DFT results

At the DD-r2SCAN + one-dimensional multiphonon theory with HSE06 coupling level, a Ga-for-Ge substitution in rutile germanium(IV) oxide [P4_2/mnm, No. 136] (net spin 1 μB at charge 0 and 0 μB at charge -1) (remark: the carrier changes its orbital on the way; from an extrapolated curve; near or past the s-wave limit, so it only shows fast capture; such values missed their lab check badly, and real capture can be far faster) shows a direct multiphonon capture cross-section at 300 K (hole capture at charge -1) of 9.3e-13 cm².
At the r2SCAN + one-dimensional multiphonon theory with HSE06 coupling level, a Sn-for-P substitution in cubic gallium monophosphide (net spin 1 μB at charge 0 and 0 μB at charge -1) (remark: from an extrapolated curve; other routes probably dominate; such values missed their lab check badly, and real capture can be far faster) shows a direct multiphonon capture cross-section at 300 K (hole capture at charge -1) of 1.4e-14 cm².
According to r2SCAN + one-dimensional multiphonon theory with HSE06 coupling, In on Si's site next to In on Si's site in diamond cubic Si [Fd-3m] (net spin 0 μB at charge 0 and 1 μB at charge -1) (remark: from an extrapolated curve; such values missed their lab check badly, and real capture can be far faster) has a direct multiphonon capture cross-section at 300 K (electron capture at charge 0) of 9e-17 cm².
At the r2SCAN + one-dimensional multiphonon theory with HSE06 coupling level, interstitial Ni in α-Al2O3 [R-3c] (net spin 1 μB at charge -1 and 0 μB at charge -2) (remark: one charge is never the lowest (negative U); one vibration describes it poorly; such values missed their lab check badly, and real capture can be far faster) shows a direct multiphonon capture cross-section at 300 K (electron capture at charge -1) of 1.3e-17 cm².